{"formula": "amorphous InGaZnO_x (In/Ga/Zn molar ratio 3/2/1)", "case": "O atom (bonded to 3 In and 1 Ga; 3.19 Å from the defect) at interstitial H (charge -1; as a hydroxyl; nearest metals Ga at 2.4 Å, In at 2.7 Å, Ga at 2.8 Å, Ga at 3.0 Å and Ga at 3.0 Å)", "xc": "DFT (r2SCAN)", "remark": "not checked against measurements; a learned potential made the glass; metals trap two of the electrons, and in HSE06 such forms are almost never as stable as charge +1; without the cell's charged background, about 0.2 eV higher per unit of positive charge; with the core hole its sign may differ", "initial-state oxygen 1s core-electron binding energy minus its mean value in the film without defects [eV]": -0.02, "initial-state ΔBE(O 1s) vs. the same atom without the defect [eV]": 0.18}
{"formula": "niobium disilicide", "sg": "P6222", "case": "freestanding [2-1-10]-oriented nanowire, 1.18 nm in diameter,, 36 atoms per repeat, as Nb12Si24, 300 K, current along the wire, by projection on atomic spheres", "xc": "DFT (r2SCAN)", "remark": "partly reconstructed from the ideal cut; magnetic here, unlike the bulk, perhaps spuriously; functionals differ widely on its moments; its moments gain little, and may vanish with more k-points", "proportion of the total ballistic conductance G_bal on atoms with reduced coordination [%]": 81.0}
{"formula": "GaF3(01-12) at its fivefold site", "case": "ligand transfer F* + BBr3 → Br* + BFBr2, which hands Br to a top Ga atom (originally bonded to 5 F), 2.01 nm² cell", "xc": "r²SCAN+rVV10", "remark": "the saddle may be that of another motion", "net Bader charge on the reacting F atom at the saddle point [e]": -0.86, "net Bader charge on the reacting B atom at the saddle point [e]": 1.99, "net Bader charge on the reacting Br atom at the saddle point [e]": -0.50}
{"formula": "splitting of Ti(CH3)Cl3* into TiCl3* + CH3* on the mixed silicon/titanium-terminated Ti5Si3(0001) surface", "xc": "RPBE//rev-vdW-DF2", "remark": "this method puts whole depositions too far uphill; the program warned about an electronic state", "ΔrE for separately adsorbed species [eV]": -1.68}
{"formula": "Ru(acac)2(CO)2* → Ru(acac)(CO)2* + acac* on Ru(0001)/CO (5.7 CO per nm²)", "case": "1.59 nm² cell, acac: acetylacetonate", "xc": "r²SCAN+rVV10//rev-vdW-DF2", "remark": "the same calculation in rev-vdW-DF2 missed its lab check on clean surfaces' barriers; a lower path may have been missed; any barrier to entering the layer is left out; DFT didn't follow the whole path", "transition-state energy relative to the gas-phase reactant [eV]": -2.45}
{"formula": "amorphous In-Ga-Zn oxide (In:Ga:Zn = 1:3:2)", "case": "O atom (bonded to 3 Ga; to 2 Ga and 1 Zn without the defect; 2.01 Å from the defect) at an O vacancy (charge +2; the missing O was bonded to 2 Ga and 1 Zn; nearest metals Ga at 1.9 Å, Zn at 2.1 Å, Ga at 2.6 Å, Ga at 3.2 Å and Zn at 3.3 Å)", "xc": "DFT (r2SCAN)", "remark": "such values missed their lab check; a learned potential made the glass", "nuclear quadrupole coupling constant C_Q of ¹⁷O [MHz]": 6.02, "quadrupolar asymmetry": 0.11}
{"formula": "Mn substituting for Cu at the coincidence interface of Al-terminated θ-CuAl2(001) with TiN(001)", "case": "one solute atom per 0.72 nm², matched at 1:4 surface cells, rotated by 0°, TiN strained by 0.3% and 0.3%", "xc": "DFT (r2SCAN)", "remark": "this method missed its lab check; an idealized interface, with no sites tried inside the TiN", "Rice-Wang strengthening energy per solute atom (positive = strengthening, negative = embrittling), solute remaining on the CuAl2 surface [eV]": 0.58, "shift in the work of separation per unit interface area due to segregation, for cleavage leaving the solute on CuAl2 [J/m²]": 0.13}
{"formula": "rutile-phase TiO2 containing 2 Sc in place of Ti and 1 vacant O site per 8 formula units", "case": "lowest arrangement found, (101) film clamped to the lattice of RuO2, space group P1, the ideal rutile cell's axes", "xc": "DFT (LDA)", "remark": "not checked against measurements; the film keeps a shear from its dopants' order", "lattice parameter a [Å]": 4.582, "b lattice parameter [Å]": 4.433, "unit-cell dimension c [Å]": 3.047}
{"formula": "O vacancy with added N near the amorphous Al2O3/amorphous InGaZnO4 interface", "case": "2.0 Å into the amorphous Al2O3 from interface 2", "xc": "hybrid DFT (HSE06)", "remark": "one site in one model; a lower structure may be missing; the passivant doesn't stay bonded at the defect; includes a wider rearrangement of the stack; an unsure charge correction; its depth differs with its charge; not checked against measurements", "ΔE_pass relative to N2 molecules, EF at mid-gap of a-InGaZnO4 (negative = exothermic) [eV]": 3.04, "ΔE of the reaction defect + NH3 → passivated defect + 3/2 H2 at EF = midgap of amorphous InGaZnO4 (ΔE < 0 exothermic) [eV]": 4.16}
{"formula": "Al2O3/In0.5Ga0.5As(110) stack", "case": "Al atom (bonded to 4 O at 1.79 to 1.89 Å and 1 F at 1.83 Å; bonded to the added F; 1.4 Å into the amorphous Al2O3 from the interface) at a Ga dangling bond (backed by three As) with added F (charge 0; 0.6 Å into the In0.5Ga0.5As from the interface) in a stack", "xc": "PBEsol ΔSCF on HSE06 geometries", "remark": "atoms' shifts narrowly missed their lab check; one small model of the interface; the alloy is an ordered stand-in; the frozen core made Al's shifts 12% off in test molecules", "Al 2p chemical shift from the average binding energy in the bulk-like region of the amorphous Al2O3 in the absence of the defect [eV]": -0.24, "initial-state term of the Al 2p XPS chemical shift, measured from the mean peak position within the amorphous Al2O3 layer of the model without the defect [eV]": -0.06, "Al 2p binding energy shift arising from final-state effects, relative to the average line inside the amorphous Al2O3 in the absence of the defect [eV]": -0.18}
{"formula": "amorphous InGaZnO_x (In/Ga/Zn molar ratio 1/4/1)", "case": "O atom (bonded to 2 Ga and 2 Zn; 2.98 Å from the defect) at an O vacancy (charge +2; the missing O was bonded to 2 Ga and 1 Zn; nearest metals Zn at 2.0 Å, Ga at 2.4 Å, Ga at 3.0 Å, Zn at 3.5 Å and In at 3.6 Å)", "xc": "DFT (r2SCAN)", "remark": "such values missed their lab check; a learned potential made the glass", "nuclear quadrupole coupling constant C_Q of ¹⁷O [MHz]": 3.19, "quadrupolar asymmetry": 0.81}
{"formula": "amorphous gallium-zinc oxide (1:5 Ga:Zn)", "case": "Zn atom (bonded to 4 O; 3.40 Å from the defect) at interstitial H (charge -1; as H on metal; nearest metals Zn at 1.6 Å, Zn at 1.6 Å, Zn at 2.8 Å, Zn at 2.9 Å and Zn at 3.2 Å)", "xc": "DFT (r2SCAN)", "remark": "not checked against measurements; a learned potential made the glass; usually not the lowest form at this charge; includes a lasting rearrangement of the glass; without the cell's charged background, about 0.2 eV higher per unit of positive charge; with the core hole its sign may differ", "initial-state zinc 1s core-electron binding energy minus its mean value in the film without defects [eV]": -0.22, "initial-state ΔBE(Zn 1s) vs. the same atom without the defect [eV]": -0.19}
{"formula": "Hf", "sg": "P63/mmc", "case": "(0001) surface, 20.1 Å slab, relaxed in the 1×1 cell, cut between atomic planes 2.52 Å apart, for the Hf atom 2.38 Å below the outermost atom", "xc": "DFT (r2SCAN)", "remark": "r2SCAN probably overstates the clean faces' magnetism", "out-of-plane displacement Δz from the bulk site (positive outward) [Å]": 0.06, "in-plane displacement from the bulk position [Å]": 0.00, "Bader charge [e]": 0.19, "shortest Hf-Hf interatomic distance [Å]": 3.009, "on-site magnetic moment m [μ_B]": 0.03}
{"formula": "α-cristobalite SiO2(101) surface with 4.9 single silanol groups per nm²", "case": "C atom (in C4H10AlO; bonded to 3 H and Al) of the adsorbed product of the step O-H* + AlMe2(OiPr) → O-AlMe(OiPr)* + CH4, coverage 0.61 per nm²", "xc": "r²SCAN ΔSCF on r²SCAN+rVV10 geometries", "remark": "not checked against measurements; the product may have lower forms", "initial-state part of the C 1s shift (relative to C bonded to 3 H and Al in gaseous AlMe2(OiPr)) [eV]": -0.02}
{"formula": "amorphous Al2SiO5 network", "case": "reaction Al-O + H2 → Al-H + H-O of one molecule with one Al-O bond, at one 1.74 Å bond picked as typical, with the attacked Al bonded to 4 O, and the leaving O to 3 Al at angles of 100° and 129° to the bond", "xc": "r²SCAN+rVV10", "remark": "this method missed its lab check on reaction energies; a learned potential made the glass; other bonds change too; the search is unsure in glasses with a metal; the attacked bond doesn't fully break", "ΔG of reaction at 25 °C, 1 bar per gas [eV]": 2.79, "ΔG of reaction at 400 °C, 1 bar per gas [eV]": 3.29, "ΔG of reaction at 900 °C, 1 bar per gas [eV]": 3.97}
{"formula": "ordered Ga0.5Al0.5Sb", "sg": "P-4m2", "case": "Mg atom occupying an Al lattice site, an ordered alloy", "xc": "r²SCAN+rVV10 with HSE06 band edges + a hydrogenic model with r²SCAN's band mass", "remark": "spin-orbit coupling matters here, and is left out; this method missed its lab check", "(0/-) level relative to the valence band maximum [eV]": 0.02, "(0/-) level's depth below the conduction band minimum [eV]": 1.07}